compound	space group	system	method	remark	result
Ge5SiN8	Pm	+2% uniaxial strain along [001], other dimensions held	HSE06@PBE	-	theoretical smallest direct gap 3.448 eV
cubic Ba2O6TiZr	Fm-3m, No. 225	+1.6% biaxial strain in the (110) plane	LDA+U+SOC	-	volume 13.5 Å³ per atom
rhombohedral NO3Ti3	R-3m, No. 166	-	PBEsol	-	density of states within about 0.4 eV of the Fermi level 0.545 states/eV per atom
orthorhombic titanium orthosilicate	Pnc2, No. 30	-3% biaxial strain in the (001) plane	PBE	-	theoretical band gap 2.55 eV
rhombohedral Al2As5In3	R3m, No. 160	-	HSE06	-	theoretical smallest direct gap 1.022 eV
monoclinic GeO8Si2Sn	C2, No. 5	-	PBEsol	-	hole mass (harmonic mean over directions) 3.249 m_e
rhombohedral B3In3Sc	R3m, No. 160	-	PET-OMat-S (machine-learned potential)	-	volume 21.2 Å³ per atom
W4S5Se3	Pm	+1% biaxial strain in the (001) plane	GFN1-xTB (tight binding)	-	mean electron mass 0.56 electron masses
cubic Eu4In12Pd	Im-3m, No. 229	-	PBE+U	-	energy of formation -0.40 eV per atom
rhombohedral GaN5Sc3Y	R3m, No. 160	-	PBE	-	hole mass (harmonic mean over directions) 0.580 m_e; shear modulus (Hill average) 101.6 GPa; Young's modulus (Hill average) 258.1 GPa; elastic constant C11 353.5 GPa; elastic constant C12 121.1 GPa
cubic hafnium carbide	Fm-3m, No. 225	on the lattice of TaC	PBE	without LO-TO splitting	top optical phonon 531 cm⁻¹
monoclinic HfNNbO3	P21, No. 4	-	HSE06	-	theoretical smallest direct gap 3.901 eV